Compound & Space group & Case & Method & Remark & Result \\
\hline
(10-10)-oriented CrTiP surface & P-62m, no. 189 & 22.2 Å thick & r2SCAN & doubtful & density of states within about 0.2 eV of the Fermi energy 0.595 states/eV per atom \\
tetragonal LaC2 & I4/mmm & - & PBE & - & density of states within about 0.2 eV of the Fermi energy 0.340 states/eV per atom; mean Fermi speed 7.332 10⁵ m/s \\
AlPt & - & (001) film, thickness ~10 Å, Ga replacing the outermost Al atoms & PBE & - & density of states within about 0.2 eV of the Fermi energy 0.280 states/eV per atom \\
(110)-oriented beta-cobalt monoaluminide surface & - & 8.1 Å thick & PBE & - & density of states within about 0.2 eV of the Fermi energy 0.730 states/eV per atom \\
ZrCrRu2 & P4/mmm & (110) surface, 6.7 Å film & PBE & - & density of states within about 0.2 eV of the Fermi energy 1.437 states/eV per atom; spin polarization ratio near the Fermi energy 38.85 %; maximum atom-resolved spin moment 2.607 μB \\
ZrHfN2 & P4/mmm, no. 123 & - & PBEsol & - & density of states within about 0.2 eV of the Fermi energy 0.307 states/eV per atom; mean Fermi speed 10.13 10⁵ m/s; shear modulus (VRH average) 165.9 GPa; VRH-averaged elastic modulus E 415.7 GPa; elastic stiffness coefficient c11 493.0 GPa; elastic stiffness coefficient c12 229.7 GPa \\
(11-20)-oriented AgLi2 surface & R3m, no. 160 & 7.4 Å thick & PBE & - & density of states within about 0.2 eV of the Fermi energy 0.432 states/eV per atom \\
(110)-oriented CsCl-type ruthenium monosilicide surface & - & 10.4 Å thick & PBE & - & density of states within about 0.2 eV of the Fermi energy 0.358 states/eV per atom \\
Co2NiSi6 & P-3m1 & - & PBE & - & density of states within about 0.2 eV of the Fermi energy 0.223 states/eV per atom \\
(001)-oriented Pd2TeS3 surface & P21, no. 4 & 12.4 Å thick & r2SCAN & doubtful: the cells may differ in a second way, such as a distortion that only some of them made, so their differences needn't come from the stated change & density of states within about 0.2 eV of the Fermi energy 0.257 states/eV per atom \\
(100)-oriented TiZr4C5 surface & C2/m, no. 12 & 14.2 Å thick & PBE & - & density of states within about 0.2 eV of the Fermi energy 0.367 states/eV per atom \\
MnFe & P4/mmm & - & PBEsol & doubtful & density of states within about 0.2 eV of the Fermi energy 1.482 states/eV per atom; mean Fermi speed 3.241 10⁵ m/s \\
Sn2GeSi & R3m, no. 160 & - & PBE+D3(BJ) & - & density of states within about 0.2 eV of the Fermi energy 0.176 states/eV per atom; mean Fermi speed 4.666 10⁵ m/s \\
(100)-oriented ZnZr2 surface & I4/mmm, no. 139 & 4.9 Å thick & PBE & - & density of states within about 0.2 eV of the Fermi energy 1.246 states/eV per atom \\
(010)-oriented MoTi surface & Cmmm, no. 65 & 11.6 Å thick & WC & - & density of states within about 0.2 eV of the Fermi energy 1.158 states/eV per atom \\
(0001)-oriented hexagonal close-packed metallic rhodium surface & - & 8.8 Å thick & revPBE & - & density of states within about 0.2 eV of the Fermi energy 2.208 states/eV per atom \\
(110)-oriented AuPtTi2 surface & P4/mmm, no. 123 & 6.0 Å thick & WC & - & density of states within about 0.2 eV of the Fermi energy 1.010 states/eV per atom \\
IrPt3 & P4/mmm & (110) surface, 5.9 Å film & PBE & - & density of states within about 0.2 eV of the Fermi energy 1.622 states/eV per atom \\
GeBi2I2 & R-3m, no. 166 & sheet, thickness of 2 layers & LDA & doubtful & density of states within about 0.2 eV of the Fermi energy 0.032 states/eV per atom \\
(11-20)-oriented TiHfSi2 surface & R-3m, no. 166 & 7.6 Å thick & r2SCAN & - & density of states within about 0.2 eV of the Fermi energy 0.756 states/eV per atom \\
(110)-oriented CaF2-type platinum dialuminide surface & - & 10.4 Å thick & r2SCAN & - & density of states within about 0.2 eV of the Fermi energy 0.422 states/eV per atom \\
NbPdSi & Pnma & (001) surface, 15.0 Å film & PBE & - & density of states within about 0.2 eV of the Fermi energy 0.694 states/eV per atom \\
Sn2NaAs2 & R-3m, no. 166 & - & PBE & - & density of states within about 0.2 eV of the Fermi energy 0.328 states/eV per atom \\
(010)-oriented Pt2GeSi surface & P21/m, no. 11 & 7.4 Å thick & RPBE & - & density of states within about 0.2 eV of the Fermi energy 0.384 states/eV per atom \\
WNb2CN2 & Amm2, no. 38 & - & PBE & - & density of states within about 0.2 eV of the Fermi energy 0.120 states/eV per atom \\
(100)-oriented NiPtSi2 surface & Pmn21, no. 31 & 3.5 Å thick & r2SCAN & doubtful & density of states within about 0.2 eV of the Fermi energy 0.515 states/eV per atom \\
Li2AuGa & F-43m & (110) surface, 6.5 Å film & PBEsol & - & density of states within about 0.2 eV of the Fermi energy 0.380 states/eV per atom \\
Mg2Ba & - & (10-10) film, thickness ~11 Å, Cd replacing the outermost Mg atoms & PBEsol & - & density of states within about 0.2 eV of the Fermi energy 0.932 states/eV per atom \\
(100)-oriented CuNiCoMo surface & I-4m2, no. 119 & 7.2 Å thick & PBE & - & density of states within about 0.2 eV of the Fermi energy 1.035 states/eV per atom \\
(101)-oriented ThCr2Si2-type Rh2BaAs2 surface & - & 11.5 Å thick & r2SCAN & - & density of states within about 0.2 eV of the Fermi energy 0.464 states/eV per atom \\
ZnAgScPr & P4mm, no. 99 & - & PBEsol & - & density of states within about 0.2 eV of the Fermi energy 2.628 states/eV per atom; mean Fermi speed 1.043 10⁵ m/s; spin polarization ratio near the Fermi energy 70.72 %; maximum atom-resolved spin moment 2.119 μB \\
SnTiSe4 & P2/m, no. 10 & sheet, thickness of 2 layers & rVV10 & - & density of states within about 0.2 eV of the Fermi energy 0.272 states/eV per atom \\